DFT results

PBE0@PBE run on In2TeS(110) slab (No. 31), d_slab = 7.8 Å finished: theoretical lowest direct bandgap = 1.919 eV
PET-OMat-S (machine-learned potential) run on MgZn5Se6 (No. 25), neutral Zn-site vacancy (site 2 of 3), vs. pure elements, 24 atoms/cell finished: ΔEf = 3.3 eV
HSE03 run on hexagonal-diamond Ge(10-10) slab, d_slab = 13.8 Å, hydrogen termination finished: EA = 3.5 eV
PBE run on ReMoO6 (P4/nmm), Ta substituting for Re, 1 in 4 finished: lattice parameter a = 5.324 Å, c-axis lattice parameter = 8.009 Å, avg. dopant–NN distance (6 neighbors) = 2.018 Å, ΔV_atom/V_atom = 3.300 %
SevenNet-0 (machine-learned potential) run on MnP-type PdSi (Pnma), (001) surface, 12.2 Å film finished: specific surface energy = 1.1 J/m^2
PBEsol run on Ca2CuO3 (Immm), (010) surface, 7.6 Å film finished: specific surface energy = 1.2 J/m^2
PBE run on PdTe2 (Pa-3), Cu substituting for Pd, 1 in 8 finished: lattice parameter a = 6.676 Å, avg. dopant–NN distance (6 neighbors) = 2.754 Å, ΔV_atom/V_atom = -0.106 %
r²SCAN run on Na5LiC6(010) slab (No. 44), d_slab = 6.1 Å finished: theoretical energy band gap = 3.9 eV
LDA run on ZrTaC2(110) slab (No. 123), d_slab = 4.6 Å finished: work function Φ = 3.4 eV
r²SCAN run on IrAl3(111) slab (No. 221), d_slab = 11.1 Å finished: work function Φ = 4.5 eV
PBEsol run on zinc-blende SnC finished: theoretical energy band gap = 0.8 eV
PBEsol run on eta-AuSn4 (No. 68) finished: density of electronic states g(E) within roughly 0.2 eV on either side of the Fermi level = 0.453 states/eV per atom
PBEsol run on Ni4ZnCdO8 (No. 82) finished: density of electronic states g(E) within roughly 0.4 eV on either side of the Fermi level = 0.381 states/eV per atom, spin polarization near EF = 65.90 %, largest local magnetic moment (spin contribution) = 0.706 Bohr magnetons, ΔH_mix relative to Ni2ZnO4 (I41/a) and Ni2CdO4 (I41/a) = 12.92 meV/atom
LDA run on HfZrH4(010) slab (No. 12), d_slab = 7.0 Å finished: density of electronic states g(E) within roughly 0.2 eV on either side of the Fermi level = 0.372 states/eV per atom
PET-MAD-S 1.6+D3(BJ) (machine-learned potential) run on Zn2SeTe(11-20) slab (No. 156), d_slab = 4.1 Å finished: specific surface energy = 0.4 J/m^2
PBEsol run on MoP (P-6m2) finished: density of electronic states g(E) within roughly 0.4 eV on either side of the Fermi level = 0.405 states/eV per atom
RPBE run on KYF4 (R-3m), Sr substituting for K, 1 in 4 finished: theoretical largest energy gap near the Fermi level = 6.885 eV, theoretical electronic gap between occupied and empty levels = 0.000 eV
PBEsol run on Ge2SbAlTe5 (No. 156), substitutional Sn impurity at the Al site, sublattice concentration 1/4 (remark: doubtful: it includes the strain energy of another functional's geometry) finished: substitutional energy = 0.4 eV
WC run on SrAl4 (No. 139) finished: density of electronic states g(E) within roughly 0.4 eV on either side of the Fermi level = 0.291 states/eV per atom
r²SCAN run on PaSb2(100) slab (No. 129), d_slab = 6.4 Å finished: density of electronic states g(E) within roughly 0.2 eV on either side of the Fermi level = 1.206 states/eV per atom
RPBE run on CaAl2C2(110) slab (No. 10), d_slab = 7.5 Å finished: density of electronic states g(E) within roughly 0.2 eV on either side of the Fermi level = 0.285 states/eV per atom
HSE06 run on SrCdSnH2 (No. 156) (remark: doubtful: the step to a band edge, which was taken from another method's bands, may not hold here) finished: theoretical energy band gap = 0.0 eV
PET-OMAD-S (machine-learned potential) run on La4P3N (No. 221) (remark: doubtful: the cell and its end members may not have kept one structure) finished: ΔH_mix relative to LaN (Fm-3m) and LaP (Fm-3m) = 126.5 meV/atom
SCAN run on AlSb(110) slab, d_slab = 17.4 Å finished: EA = 4.2 eV [experiment: electron affinity 3.65 eV (single crystal, (110) face, photoelectric threshold minus gap)]